Crystal	Symmetry	System	Method	Remark	Result
PdNb2S6	-	sheet	DFT (PBE)	-	energy of formation -0.83 eV per atom
Nb1 Si2 Ti1	Immm	-	WC	-	theoretical band gap 0.00 eV
Pb2SSe	P3m1	neutral Se-on-S antisite, 36-atom cell, from the pure elements	DFT (PBE)	doubtful: it includes the strain energy of another functional's geometry	defect formation energy 0.15 eV
Mg6 S1 Se1 Te4	C2/m	neutral vacancy on the Mg sublattice (site 1 of 2), 36 atoms per supercell, pure elements as reference	PBE+D3	doubtful: it includes the strain energy of another functional's geometry	defect formation energy 2.90 eV